Calculated properties

formula	symmetry	theory	remark	result
NbRh3	P63/mmc	r²SCAN	-	volumetric mass density 11.54 g/cm³; mean distance to the closest neighbouring atom 2.711 angstrom; unit cell dimension a 5.501 angstrom; unit-cell parameter c 4.412 angstrom; ⟨dNN⟩ (Rh site, 12-fold coordination) 2.732 angstrom
AlPS2Se2	#1	MACE-MPA-0 (machine-learned potential)	-	formation energy -0.46 eV atom⁻¹
Al2RhRu2Ta	#99	HSE	-	electronic density of states near the Fermi level (within about 0.2 eV) 0.213 states/eV per atom
BiCa2K2Sb	#99	r²SCAN	doubtful	directionally averaged hole effective mass (harmonic mean) 2.222 mₑ